Simulation summary

| compound | space group | theory | real dielectric function ε$_1$(633 nm) | ε$_2$ at 633 nm |
|---|---|---|---|---|
| SrCoP | P4/nmm | r2SCAN+rVV10 | -1.6 | 9.4 |
| Ti$_3$CoNi$_2$ | P4/mmm | DFT-r2SCAN | 6.6 | 11 |
| LaRuSn$_2$ | Cmcm | DFT-r2SCAN | 4.3 | 19 |
| CaAu$_2$InAl | P4/nmm | DFT-r2SCAN | -15 | 19 |
| PtAu$_2$Al$_6$ | Immm | DFT-r2SCAN | -11 | 2.8 |
| Na$_6$PtGe$_2$ | R$\bar{3}$m | DFT-r2SCAN | -4.7 | 6.2 |
| SrRhP | P2$_1$3 | DFT-r2SCAN | 3.6 | 17 |
| V$_6$SnP | Pm$\bar{3}$ | DFT-r2SCAN | -2.9 | 34 |
| Ba$_2$Au$_2$Sn | C2/c | DFT-r2SCAN | -3.3 | 14 |
| MgHf4Rh5 | P4/mmm | DFT-r2SCAN | -2.9 | 11 |
| Ta$_2$Rh$_3$Zn | P$\bar{3}$m1 | DFT-r2SCAN | 3.7 | 19 |
| Nb$_2$CAs MAX phase | - | DFT-r2SCAN | -1.6 | 22 |